[PBE+U] rutile VO2 (space group P42/mnm), (100) surface, 11.4 Å film (remark: doubtful): work function = 5.55 eV [observed: VO2 (P21/c): work function = 4.81 eV]
[GGA-PBE] TaNbSb₂ (space group Imm2, No. 44), (0 1 0) surface, 7.4 Å film: work function = 4.50 eV
[GGA-PBEsol] Co₂Pd (space group Immm, No. 71), (1 0 0) surface, 3.9 Å film: work function = 4.59 eV
[GGA-PBEsol] Fe2CoAg (space group Pmmm), (110) surface, 8.6 Å film: work function = 4.76 eV